DFT results

According to RPBE//rev-vdW-DF2, the reaction SiH3CH3* → SiH2CH3* + H* on Si-terminated IrSi(011) (axes b < a < c) precovered with 7.6 Si per nm² (1.57 nm² cell) (remark: the clean surface's value is doubtful) has an energy of the transition state less that on the clean surface, both relative to the gas of 0.31 eV.
At the LAK on r²SCAN geometries level, AlSb (F-43m) with Si replacing 1.56% of the Al atoms (2.7×10²⁰ cm⁻³) (periodic dopant array, charge state q = 0, cell fixed to the undoped r2SCAN+rVV10 lattice, no SOC) (remark: not checked against measurements) shows a shift of the valence band edge on doping (aligned at the host's cores) of -0.013 eV, a spectral weight kept by the valence band edge of 99 % and a share of the valence band edge on Si of 0.2 %.
According to r²SCAN, the nitrogen-on-oxygen substitutional defect in InGaZnO<sub>4</sub> (amorphous) (charge +1, as N bonded to an O, with O bonded to In at 2.12 Å, In at 2.16 Å, and N bonded to Ga at 1.95 Å, Ga at 1.96 Å, In at 2.27 Å) (remark: a learned potential made the glass) has a O-N bond length of 1.519 Å, a highest harmonic wavenumber of the defect's atoms, with the host held of 777 cm-1, a Bader charge of that O of -0.88 e and a Bader charge of that N of -0.92 e.
According to ωB97M-V//ωB97X-D3(BJ), the gas-phase dissociation LaCl2(OtBu)⁻ → LaCl(OtBu) + Cl⁻ (remark: not checked against measurements) has a dissociation energy at 0 K of 2.74 eV.
At the PBEsol level, a (01-12)-oriented surface of Co (cobalt) [P6<sub>3</sub>/mmc] (16.0 Å thick slab, relaxed (1×1) surface, cleaved between atomic layers 0.97 Å apart, Co atom 0.43 Å below the topmost atom) shows an outward displacement from the bulk site of -0.06 Å, a lateral displacement from the bulk site of 0.01 Å, a Bader charge of 0.02 e, a shortest Co-Co distance of 2.38 Å and an atomic magnetic moment of 1.84 μB.
According to RPBE on r²SCAN geometries, Fe diffusion via vacancies in MoP (molybdenum phosphide) [P-6m2] (substitutional on the Mo site, paired with V_Mo) has a magnetic moment of Fe (at the transition state) of 1.56 μB.
According to PBEsol ΔSCF on r²SCAN+rVV10 geometries, a Ru atom (in O3Ru; bonded to 3 O, and to Ir of the surface) of the adsorbed product of the step RuO4 → RuO3* + O* on bare Ir(111) surface (adsorption density 0.98 nm⁻²) (remark: not checked against measurements; the product may have lower forms; less sure for a transition metal in a compound) has a core-level Ru 3d5/2 binding-energy shift (relative to Ru bonded to 4 O in gaseous RuO4, after adding the adsorbate-free surface's work function) of -7.47 eV.
According to LAK with a full core hole on r²SCAN geometries, an O atom (neighbours Zn at 1.89 Å (which has 3 O), Zn at 1.96 Å (4 O), Zn at 2.00 Å (4 O), Zn at 2.10 Å (4 O); 2.46 Å from the defect) at an O vacancy (charge +2; the missing O was bonded to 1 In, 1 Ga and 2 Zn; nearest metals Ga at 1.9 Å, Zn at 2.3 Å, Zn at 2.3 Å, In at 2.8 Å and Zn at 3.4 Å) in a-In–Ga–Zn–O with cation ratio In:Ga:Zn = 1:3:2 (1 eV broadening, energies calibrated against the measured ZnO peak) (remark: such values missed their lab check; a learned potential made the glass) has an onset of the O K-edge absorption (where the cross-section reaches 0.25 Mb) of 531.87 eV, a centroid of the O K-edge absorption (over 528 to 548 eV) of 538.54 eV, a peak energy of the O K-edge absorption (1st of 3 peaks) of 533.5 eV, a peak energy of the O K-edge absorption (2nd of 3 peaks) of 536.2 eV and a peak energy of the O K-edge absorption (3rd of 3 peaks) of 546.8 eV.
At the optB88-vdW//rev-vdW-DF2 level, H2 adsorbed on Mo(321) precovered with 3.0 (CH3)3CN per nm² (1.67 nm² cell) (remark: the same calculation in rev-vdW-DF2 missed its lab check on clean surfaces; the layer rearranges into a higher form than its reference, and a lower one may exist; an adsorbed state may be short-lived; it may split as it lands; the layer has a lower arrangement that the search missed; the search may have missed a lower arrangement of the layer) shows an adsorption energy (negative if bound) of -0.16 eV.
At the LAK on r²SCAN geometries level, Si_Zn-doped Zn<sub>2</sub>SnO<sub>4</sub> (P<sub>4122</sub>) at 3.12% Zn-site occupancy, 7.7×10²⁰ cm⁻³ (neutral dopant in a periodic supercell, site coordinated by 4 O, undoped r2SCAN lattice parameters, site symmetry 2, without SOC) (remark: the same calculation in HSE06 missed its lab check; another form is close in energy, and other methods may prefer it) shows a theoretical change in the band gap (undoped host with as many electrons in jellium) of -0.008 eV, a rise of the absorption edge (undoped host with as many electrons in jellium) of 1.353 eV, an optical effective mass (undoped host with as many electrons in jellium) of 0.465 m_e and a unscreened plasma energy (undoped host with as many electrons in jellium) of 2.14 eV.
At the PBEsol level, the band of the antisymmetric C-H stretch of CH3 bonded to Zn (2 modes per cell) at the reacting site after the step Zn(CH3)2(g) + H* → ZnCH3* + CH4(g) (at a surface P atom; with one H on each dimer) on H-covered In0.5Ga0.5P(001)-2×2 (1.3 nm² cell) (remark: the product may have lower forms) shows a mean length of the stretching bonds of 1.102 Å.
At the harmonic transition-state theory on optB88-vdW//rev-vdW-DF2 level, the reaction AlCpI* → AlI* + (Cp)* on Al/Rh-terminated RhAl(110) (remark: the same calculation in rev-vdW-DF2 missed its lab check on barriers; an adsorbate's ring lies on the surface, and has nearly left its metal) shows a log10 of the forward rate constant in s⁻¹ (200 °C) of 11.0, a log10 of the forward rate constant in s⁻¹ (300 °C) of 11.4 and a log10 of the forward rate constant in s⁻¹ (400 °C) of 11.7.
At the HSE06 level, an O vacancy with 2 N in place of 2 O beside it near the interface of orthorhombic HfO2(100) on amorphous SiO2 (0.3 Å into the orthorhombic HfO2 from interface 1) (remark: one site in one model; a lower electronic state wasn't relaxed; includes a wider rearrangement of the stack; this method missed its lab check) shows a transition level above valence band of orthorhombic HfO2 (+4/+3) of 0.60 eV.
At the PBEsol on HSE06 geometries level, an O vacancy (charge +2; 6.5 Å into the amorphous InGa3Zn2O8 from the interface; nearest its centre are O at 1.5 Å, Ga at 2.0 Å and In at 2.4 Å) in a stack of amorphous Al2O3 on amorphous InGa3Zn2O8 (remark: atoms' shifts narrowly missed their lab check; one small model of the interface; includes a wider rearrangement of the stack; atoms move off their sites) shows an initial-state O 1s binding-energy shift caused by the defect (one atom 3.4 Å from the defect's centre, the higher in value of 2 sorts there) of 0.49 eV, an initial-state Zn 2p binding-energy shift caused by the defect (one atom 3.4 Å from the defect's centre) of 0.80 eV, an initial-state O 1s binding-energy shift caused by the defect (one atom 3.5 Å from the defect's centre, the 3rd highest in value of 3 sorts there) of -0.09 eV, an initial-state O 1s binding-energy shift caused by the defect (one atom 3.5 Å from the defect's centre, the 2nd highest in value of 3 sorts there) of 0.21 eV and an initial-state O 1s binding-energy shift caused by the defect (one atom 3.5 Å from the defect's centre, the highest in value of 3 sorts there) of 0.39 eV.
At the transition-state theory on rev-vdW-DF2//r²SCAN+rVV10 level, the reaction O-Si(OH)(OEt)2* + H2O → O-Si(OH)2(OEt)* + EtOH (co-reactant's ligand exchange; following O-H* + Si(OEt)4 → O-Si(OEt)3* + EtOH and then O-Si(OEt)3* + H2O → O-Si(OH)(OEt)2* + EtOH; the grafted Si is bonded to one O of the surface) on α-cristobalite SiO<sub>2</sub>(101) with a single-silanol density of 4.9 nm⁻² (1.63 nm² surface cell) (remark: r2SCAN+rVV10 missed its lab check on barriers; a higher saddle may lie on the way) shows a log10 of the rate of crossing the barrier in s⁻¹ (from the gas at 1 Torr, per free site, 100 °C) of -4.7, a log10 of the rate of crossing the barrier in s⁻¹ (from the gas at 1 Torr, per free site, 200 °C) of -3.5, a log10 of the rate of crossing the barrier in s⁻¹ (from the gas at 1 Torr, per free site, 300 °C) of -2.7, a log10 of the rate of crossing the barrier in s⁻¹ (from the gas at 1 Torr, per free site, 400 °C) of -2.2, a log10 of the rate constant of crossing the barrier in s⁻¹ (from the adsorbed state, 100 °C) of -2.8 and a log10 of the rate constant of crossing the barrier in s⁻¹ (from the adsorbed state, 200 °C) of 0.2.
At the r²SCAN+rVV10 level, an isolated slab of 6 cation layers cleaved from bulk Fm-3m fluorite CeO<sub>2</sub> parallel to (100) (after adsorption of 3 HF per 29 Å² on each of the two surfaces) (remark: the same calculation in HSE06 missed its lab check; some molecules are loosely bound and turn easily; sensitive to the arrangement of H; the k-mesh can miss a band edge) shows an ionisation energy (from the bulk band edge, mean of both faces) of 7.69 eV.